First-principles data

r2SCAN gives zinc at the commensurate interface between Cu(111) and the Ta-terminated (0001) surface of trigonal Ta2N (most compressed Cu site substituted (one solute per 0.72 nm²), 13:9 commensurate cells, misorientation 13.9°, Ta2N strains -1.2% and -1.2%) (remark: not checked against measurements; an idealized interface, with no sites tried inside the Ta2N) a solute binding energy relative to a substitutional site in bulk Cu, negative if bound of 0.10 eV.

RPBE gives Cl at the Cu(001)/TiN(001) coincidence interface (A = 0.83 nm² per solute, coincidence lattice of 13:9 surface meshes, azimuthal rotation 33.7°, TiN strained by 1.5% and 1.5%) (remark: not checked against measurements; an idealized interface, with no sites tried inside the TiN) a minimum segregation energy over all sites, relative to a substitutional site in bulk Cu (negative if bound) of -1.70 eV.